First-principles data

When Zr$_2$Pd$_2$Ga$_3$ (C2/m) is calculated with DFT-r2SCAN, the Zr 4d projected DOS at the Fermi level (states/eV per Zr atom) is 0.70, the Pd 4d projected DOS at the Fermi level (states/eV per Pd atom) is 0.18, the Ga 4s projected DOS at the Fermi level (states/eV per Ga atom) is 0.021 and the Ga 4p projected DOS at the Fermi level (states/eV per Ga atom) is 0.21. We ran r2SCAN+U on RaCuO$_2$ (Cmcm) and found that its net spin moment is 0.0 Bohr magnetons per atom. When YPtAl (Pnma) is calculated with DFT-r2SCAN, the imaginary dielectric function ε$_2$ (interband only) at 0.5 eV is 48, the imaginary dielectric function ε$_2$ (interband only) at 0.75 eV is 45, the imaginary dielectric function ε$_2$ (interband only) at 1 eV is 45, the imaginary dielectric function ε$_2$ (interband only) at 1.25 eV is 30, the imaginary dielectric function ε$_2$ (interband only) at 1.5 eV is 21 and the imaginary dielectric function ε$_2$ (interband only) at 2 eV is 13. We ran DFT-r2SCAN on CaPt2Zn3 (P6/mmm) and found that its width of the hyperbolic region is 0.00 eV and its average interband ε₂ between 800 and 2500 nm is 28. When CaGa2GeO6 (C2/c) is calculated with DFT-r2SCAN, the energy separation ΔE to the next valence band is 0.00 eV. When TiMnSi$_4$ (P2) is calculated with DFT-r2SCAN, the enthalpy of formation is -0.3 eV atom⁻¹. When CeNiRu$_2$B$_2$ (Cmmm) is calculated with DFT-r2SCAN, the mean Ce Bader volume is 17.2 Å3, the mean Ni Bader volume is 11.2 Å3, the mean Ru Bader volume is 15.0 Å3 and the mean B Bader volume is 8.2 Å3. We ran r2SCAN+rVV10 on Ca$_{10}$Bi$_4$O$_3$ (I4/mmm) and found that its CIELAB lightness L* is 56, its a* value is -5, its b* value is -12 and its C* is 13. When Ca$_2$Fe$_2$Si$_2$C (C2/m) is calculated with DFT-r2SCAN (remark: With all its spins parallel, the crystal lies 14 meV per spin above this order in r2SCAN, which is far less than in the model. So its spins don't follow the model, and none of these values can be relied on), the Weiss constant θ is -578 K. When RuBiAs (P21/c) is calculated with DFT-r2SCAN, the electronic DOS at the Fermi energy is 0.49 per eV per atom. When PtAg5 (Cm) is calculated with DFT-r2SCAN, the theoretical fundamental gap including spin–orbit effects is 0.00 eV. When Gd2C3 (I-43d) is calculated with DFT-r2SCAN, the 5d orbital population per Gd atom (occupied states) is 2.0, the E$_F$-referenced center of mass of the occupied Gd 5d partial DOS is -3.38 eV, the 4f orbital population per Gd atom (occupied states) is 7.0, the E$_F$-referenced center of mass of the occupied Gd 4f partial DOS is -5.11 eV, the 2p orbital population per C atom (occupied states) is 3.1 and the E$_F$-referenced center of mass of the occupied C 2p partial DOS is -4.87 eV. When KTl$_2$VS$_4$ (Pmn2$_1$) is calculated with r2SCAN+rVV10, the 3p orbital population per K atom (occupied states) is 6.0, the band center ε_3p − E$_{VBM}$ of occupied K states is -13.30 eV, the 6s orbital population per Tl atom (occupied states) is 1.8, the band center ε_6s − E$_{VBM}$ of occupied Tl states is -4.39 eV, the 6p orbital population per Tl atom (occupied states) is 1.0 and the 3d orbital population per V atom (occupied states) is 3.7. We ran DFT-r2SCAN on ZrTaNb (I4mm) and found that its enthalpy of formation is 0.1 eV atom⁻¹. When Fr$_3$NbTeS$_3$ (R3m) is calculated with r2SCAN+rVV10 shifted to the HSE06 gap, the photon energy hν at the 1 per micron onset of direct absorption is 3.01 eV, the theoretical absorption onset energy minus bandgap is 0.06 eV, the photon energy hν at the 10 per micron onset of direct absorption is 3.14 eV, the direct absorption coefficient at 589 nm is 0.00 per μm and the theoretical maximum power conversion efficiency of a 0.5 μm thick solar cell from direct absorption is 4.3 %. When FrP5 (Pmc21) is calculated with r2SCAN+rVV10, the mean Fr Bader volume is 42.9 Å3 and the mean P Bader volume is 24.3 Å3.